We ran LDA on Te2O2SeS [Pm] (+1% biaxial strain in the (001) plane) and found that its direction-averaged hole mass mh (harmonic mean) is 0.798 mₑ.
When CdMnS2 [Cm] (+1% biaxial strain in the (100) plane, other dimensions held) is calculated with LDA (remark: doubtful), the direction-averaged hole mass mh (harmonic mean) is 0.909 mₑ.
When SeO2Cl2 [Fdd2] (at 4 GPa) is calculated with HSE06+D3 (remark: doubtful), the direction-averaged hole mass mh (harmonic mean) is 2.748 mₑ.
We ran LAK on LuBiC3N6 [R3] (+1% biaxial strain in the (0001) plane) (remark: doubtful) and found that its direction-averaged hole mass mh (harmonic mean) is 1.944 mₑ.
When Cs6OSe2 [P-3m1] (at 0.5 GPa) is calculated with PBEsol (remark: doubtful), the direction-averaged hole mass mh (harmonic mean) is 1.280 mₑ.
When Ba2SbTaO6 [C2/m] is calculated with HSE06 (remark: doubtful), the direction-averaged hole mass mh (harmonic mean) is 0.335 mₑ.
When Pb2HgS2Cl2 [C2/m] is calculated with r2SCAN, the direction-averaged hole mass mh (harmonic mean) is 2.183 mₑ.
When TiSn2S4Se2 [C2/m] is calculated with r²SCAN+rVV10 (remark: doubtful: the gap is so narrow that the bands may be inverted), the direction-averaged hole mass mh (harmonic mean) is 0.404 mₑ.